| Crystal | Space group | Case | Functional | Remark | Result |
|---|---|---|---|---|---|
| YB$_2$C$_2$ | P4/mbm | using the LaB$_2$C$_2$ cell parameters | SCAN | - | density of electronic states g(E) within roughly 0.2 eV on either side of the Fermi level 0.196 states/eV per atom |
| YRhCuZn | F$\bar{4}$3m | using the YRhPdZn cell parameters | OFR2 | - | density of electronic states g(E) within roughly 0.2 eV on either side of the Fermi level 0.573 states/eV per atom; mean Fermi velocity ⟨v$_F$⟩ 5.599 10⁵ m/s |
| PdNiGaAl | P4mm | - | PBEsol | - | density of electronic states g(E) within roughly 0.2 eV on either side of the Fermi level 0.368 states/eV per atom; mean Fermi velocity ⟨v$_F$⟩ 7.625 10⁵ m/s; VRH shear modulus G 52.60 GPa; Hill-averaged Young's modulus 143.2 GPa; C$_{11}$ 206.8 GPa; C$_{12}$ 150.2 GPa |
| ThSi2-type YSi2 | I41/amd | - | WC | - | density of electronic states g(E) within roughly 0.2 eV on either side of the Fermi level 0.399 states/eV per atom |
| Au$_3$Cu | Pm$\bar{3}$m | sheared by +1.2% between the [110] and [001] axes | HISS | doubtful: the k-mesh, or the interpolation on it, may be too coarse | density of electronic states g(E) within roughly 0.2 eV on either side of the Fermi level 0.267 states/eV per atom; mean Fermi velocity ⟨v$_F$⟩ 10.24 10⁵ m/s |
| La$_4$CS$_2$ | Cmmm | - | PBEsol | - | density of electronic states g(E) within roughly 0.2 eV on either side of the Fermi level 0.657 states/eV per atom; VRH shear modulus G 33.86 GPa; Hill-averaged Young's modulus 86.38 GPa; Poisson's ratio from the Hill-averaged bulk and shear moduli 0.276; longitudinal sound velocity v$_l$ (polycrystalline) 4.418 km/s; shear sound speed (polycrystalline) 2.458 km/s |
| Ba3InO | Pm-3m | - | v2-sregTM | - | density of electronic states g(E) within roughly 0.2 eV on either side of the Fermi level 0.950 states/eV per atom |
| WTiMoS$_6$ | P3m1 | - | PBEsol | - | density of electronic states g(E) within roughly 0.2 eV on either side of the Fermi level 0.176 states/eV per atom |